First-principles data

Task: estimate the TASK on r2SCAN geometries result for Ge:Mg (Fd-3m, 3.12 at.% substitutional, N_Mg = 1.4×10²¹ cm⁻³) (neutral dopants on a regular lattice, r2SCAN cell of the dopant-free crystal, SOC off, L valley used for the CBM) (remark: not checked against measurements).
Answer: conduction band energy at the Γ point with respect to the CBM in the pristine host -0.077 eV, conduction valley shift (EΓ − Ec)_doped − (EΓ − Ec)_undoped 0.057 eV, height of the valley at 0.81 of the Γ-to-X distance above the bottom of the conduction band in the pure host 0.439 eV and doped-minus-undoped energy of the conduction valley at fraction 0.81 along Γ–X, each referenced to its own band edge -0.022 eV